First-principles data

Cu(111) with adsorbed SnH4 and no other surface species or termination layer (coverage 1.14 per nm², reacted: split into SnH2 (on Cu) and 2 × H (on Cu), 2 Sn-H bonds opened) was studied in r2SCAN+rVV10 (remark: this method missed its lab check), where its reactive chemisorption energy, gas-phase reference (negative = exothermic) equals -1.96 eV.
Within RPBE-D3//r2SCAN+rVV10, HCl adsorbed on the hydroxylated (-111) surface of monoclinic HfO2 carrying 2.3 terminal OH, 2.3 bridging OH and 2.3 H2O per nm² (coverage 0.76 per nm², reacted: split into Cl (on Hf) and H (on O), 1 Cl-H bond opened) (remark: not checked against measurements; other products may be lower) is found to have a reactive chemisorption energy, gas-phase reference (negative = exothermic) of -1.44 eV.